Task: estimate the optB88-vdW//rev-vdW-DF2 result for COH adsorbed on Co/Si-terminated CoSi2(110) (remark: the same calculation in rev-vdW-DF2 missed its lab check).
Answer: formation energy E_f with respect to gaseous CH₄, H₂O and H₂ 2.05 eV

Task: estimate the HSE06 (partly with r2SCAN force constants) + T-matrix and Boltzmann transport result for a substitutional rhodium dopant in diamond-cubic Ge (space group Fd3̄m) (1×10²⁰ cm⁻³ of defects in the -1 charge state, neglecting phonon-carrier scattering) (remark: the same calculation in r2SCAN missed its lab check on dopants that give free carriers; rough, as its electronic state depends on the k-points; rough, as an atom is too loosely held to be harmonic; the force constants are rough).
Answer: mean phonon relaxation rate due to defect scattering at 0.5 THz 9.4 ns⁻¹, mean phonon relaxation rate due to defect scattering at 1 THz 180 ns⁻¹, mean phonon relaxation rate due to defect scattering at 1.5 THz 27 ns⁻¹, mean phonon relaxation rate due to defect scattering at 2 THz 58 ns⁻¹, mean phonon relaxation rate due to defect scattering at 3 THz 71 ns⁻¹ and mean phonon relaxation rate due to defect scattering at 4 THz 22 ns⁻¹

Q: What does harmonic transition-state theory on optB88-vdW//rev-vdW-DF2 give for the IrSi(011) surface reaction cyclo[CH(SiCl₂)CHCHCHCH]* → cyclo[CH(SiCl)CHCHCHCH]* + Cl* (silicon termination, unit cell with b < a < c) (remark: the same calculation in rev-vdW-DF2 missed its lab check on barriers)?
A: The log10(kf/s⁻¹) at 200 °C is 8.0, the log10(kf/s⁻¹) at 300 °C is 8.9, the log10(kf/s⁻¹) at 400 °C is 9.5 and the log₁₀(k_−1/s⁻¹), reverse step, per site with θ = 1 for each reacting adsorbate, T = 300 °C is 9.2.

Q: What does DFT-LDA give for oxygen-deficient Al-doped rutile TiO₂ (2 Ti-site Al and 1 O vacancy in 8 f.u.) (lowest-energy config. found, stress = 0, SG Cm, ideal rutile axes, a ≤ b) (remark: not checked against measurements; a lower form of the rutile cell exists)?
A: The lattice parameter a is 4.504 angstrom, the lattice parameter b is 4.504 angstrom, the c lattice parameter is 2.927 angstrom, the volume per f.u. is 29.68 Å3 and the largest deviation of α, β or γ from 90° is 1.7 deg.

Q: What does r2SCAN ΔSCF on r2SCAN+rVV10 geometries give for an O atom (bonded to C, and to Ga of the surface) of intact adsorbed HCOOH on a-InGaZnO₄ (6.9 OH/nm²) (at a coverage of 0.86/nm²) (remark: its lab check passed, but had no case like this; one small patch, and a learned potential made the glass; the surface is metastable, as it has a lower form)?
A: The EB(O 1s) (adsorbate-free surface E_vac = 0, calibrated to one experimental line) is 537.34 eV, the EB(O 1s) − EB(substrate O 1s) is 2.79 eV, the initial-state contribution to the substrate-referenced oxygen 1s binding-energy shift is 1.29 eV and the final-state term of ΔEB(O 1s) relative to the substrate peak is 1.50 eV.

Q: What does transition-state theory on HSE06-D3(BJ)//r2SCAN+rVV10 give for the reaction O-H* + Hf(MeCp)2Me(OMe) → O-Hf(MeCp)2(OMe)* + CH4 (first ligand exchange) on hydroxylated (101) surface of α-cristobalite SiO₂, 4.9 OH nm⁻², all single silanols (A = 1.63 nm² per surface cell) (remark: r2SCAN+rVV10 missed its lab check on barriers; a higher saddle may lie on the way)?
A: The log10 of the surface reaction rate constant in s⁻¹, starting from the adsorbed state, at 100 °C is -0.7, the log10 of the surface reaction rate constant in s⁻¹, starting from the adsorbed state, at 200 °C is 2.1, the log10 of the surface reaction rate constant in s⁻¹, starting from the adsorbed state, at 300 °C is 4.0 and the log10 of the surface reaction rate constant in s⁻¹, starting from the adsorbed state, at 400 °C is 5.2.

Q: What does transition-state theory on optB88-vdW//r2SCAN+rVV10 give for the reaction O-H* + HfCp(NMe2)3 → O-Hf(C5H5)(NMe2)2* + HNMe2 (HfCp(NMe2)3 = (cyclopentadienyl)tris(dimethylamido)hafnium) at a full inhibitor layer of methanesulfonic acid (bound by MeSO3H + OH* → CH3SO3* + H2O; 4.2 per nm²), less one molecule per cell, on amorphous HfO2 with 6.7 OH per nm² (1.19 nm² cell, gas at 10 Pa) (remark: not checked against measurements; a spectator ligand has slipped on or left its metal; an unconfirmed saddle; one patch of a glass that a learned potential made; the reference layer relaxed to a lower form; with estimated vibrations)?
A: The Arrhenius activation energy for reaction from the adsorbed state (250 °C) is 1.40 eV, the log10 of the rate constant from the adsorbed state in s⁻¹ at 250 °C is -5.4 and the log10 of the reaction probability at 250 °C is -16.2.

Task: estimate the r2SCAN on r2SCAN+rVV10 geometries result for the adsorbed product of the step HfCl4 → HfCl3* + Cl* on bare β-Si3N4(0001) (coverage 0.67 per nm²) (remark: the surface is metastable, as it has a lower form; the product may have lower forms).
Answer: adsorption-induced vacuum level shift ΔE_vac (relative to the surface without adsorbate) -0.32 eV

Q: What does PBE0-D3(BJ)//ωB97X-D3(BJ) give for the gas-phase dissociative ionization e⁻ + MoO2EtCl → MoO2Cl + C2H5⁺ + 2 e⁻ (remark: not checked against measurements)?
A: The thermochemical threshold at 0 K is 10.98 eV.

Q: What does RPBE on r2SCAN+rVV10 geometries give for isolated V atom on a suspended pristine 1H-WSe₂ monolayer (remark: the same calculation in r2SCAN+rVV10 missed its lab check; the top is a crossing of two electronic states)?
A: The ΔETS for atom permeation, referenced to the gas-phase atom is 0.05 eV.

Task: estimate the ωB97M-V/SMD//B3LYP-D4 with no outer waters result for aqueous [Ni(C7H4O3)(H2O)4] (octahedral, triplet, ligand bound by 1 carboxyl O and 1 phenolic O; ligand, in any protonation state: salicylate).
Answer: IAO charge on Ni 1.38 e, intrinsic atomic orbital charge on the salicylate ligand -1.70 e, mean net charge per inner-sphere water molecule in the intrinsic atomic orbital basis 0.08 e, net atomic charge of the most positive H from IAO population analysis 0.431 e and Nα − Nβ on Ni 1.76

Task: estimate the B2GP-PLYP-D3(BJ)//ωB97X-D3(BJ) result for gaseous Ti(NEt2)2 (name: bis(diethylamido)titanium) (remark: not checked against measurements; spin-contaminated).
Answer: adiabatic electron affinity (AEA) 0.09 eV and vertical detachment energy (VDE) of the anion 0.13 eV

Q: What does HSE06-D3(BJ)//r2SCAN+rVV10 give for the reaction GeH3* → GeH2* + H* (decomposition of an adsorbed fragment; the group's H moves to a surface Si atom that is three or more bonds from its site, and its Ge atom bonds to a surface Si atom that is two bonds from its site) at the two atoms of one dimer (Ge-GeH3 and Ge-H) on otherwise adsorbate-free Si(001)-(2×1) (A = 2.36 nm² per surface cell) (remark: not checked against measurements; a bare dimer is flat rather than buckled in some state)?
A: The energy change of the reaction is -0.75 eV and the best-site reaction energy to the product, among the sites sampled is -1.01 eV.

Q: What does r2SCAN+rVV10 give for wurtzite GaN with 29.2% Sc on the cation sublattice (zero stress, one Ga₃₄Sc₁₄N₄₈ SQS supercell, best unconstrained minimum-energy path found for switching 48 f.u.)?
A: The saddle-point volume per cation site is 24.70 Å3, the c/a (TS) is 1.590 and the theoretical electronic band gap (at the transition state) is 2.64 eV.

Q: What does RPBE on r2SCAN geometries give for W_Ti substitutional defect in amorphous Ti₃₅Al₁₅N₅₀ (mean of the per-site values) (remark: not checked against measurements; a learned potential made the glass; some hops differ from the host atom's; sites were chosen for an easy hop of the host's atom)?
A: The E_bind to an adjacent Ti vacancy (> 0 for attraction) is 0.03 eV and the activation energy offset from titanium self-diffusion by vacancy hopping (migration energy difference minus vacancy binding energy) is 0.09 eV.

Task: estimate the LC-ωPBE-D3(BJ)/SMD//B3LYP-D4 with no outer waters and a literature proton hydration energy result for the aqueous equilibrium [RuF(H2O)5]²⁺ ⇌ [RuF(OH)(H2O)4]⁺ + H⁺ (remark: the same calculation in ωB97M-V/SMD missed its lab check; the method's mean absolute error on like measurements is 4.1 log units).
Answer: pK_a at 25 °C 0.1